First-principles data

When TaTe3 in Cmcm, orthorhombic (scheme: MBD-FI, parts: layers) is calculated with HSE06+MBD-FI (on r2SCAN+D4's structures), the interlayer binding energy (HSE06+MBD-FI) is 27.59 meV/Å².

We ran HSE06+MBD-FI (on r2SCAN+rVV10's structures) on GST124 in R3m, rhombohedral (scheme: MBD-FI, parts: layers) and found that its interlayer binding energy (HSE06+MBD-FI) is 17.2 meV/Å².

When Bi2Sn2Te5 in P-3m1, trigonal (scheme: MBD-FI, parts: layers) is calculated with HSE06+MBD-FI (on r2SCAN+rVV10's structures), the interlayer binding energy (HSE06+MBD-FI) is 14.2 meV/Å².

We ran HSE06+MBD-FI (on r2SCAN+rVV10's structures) on IrNb9Se20 in P-1, triclinic (scheme: MBD-FI, parts: layers) and found that its interlayer binding energy (HSE06+MBD-FI) is 21.3 meV/Å².

When nickel perchlorate in R-3, rhombohedral (scheme: MBD-FI, parts: layers) is calculated with HSE06+MBD-FI (on r2SCAN+U+rVV10's structures), the interlayer binding energy (HSE06+MBD-FI) is 5.4 meV/Å².

We ran HSE06+MBD-FI (on r2SCAN+rVV10's structures) on tetradymite-type Sb2Te2Se in R-3m, rhombohedral (scheme: MBD-FI, parts: layers) and found that its interlayer binding energy (HSE06+MBD-FI) is 16.0 meV/Å².

We ran HSE06+MBD-FI (on r2SCAN+rVV10's structures) on monoclinic NbTe2 in C2/m (scheme: MBD-FI, parts: layers) and found that its interlayer binding energy (HSE06+MBD-FI) is 30.25 meV/Å².

We ran HSE06+MBD-FI (on r2SCAN+rVV10's structures) on hafnium pentatelluride in Cmcm, orthorhombic (scheme: MBD-FI, parts: layers) and found that its interlayer binding energy (HSE06+MBD-FI) is 13.8 meV/Å².

When Nb2Te in P4/nmm, tetragonal (scheme: MBD-FI, parts: layers) is calculated with HSE06+MBD-FI, the interlayer binding energy (HSE06+MBD-FI) is 41.1 meV/Å².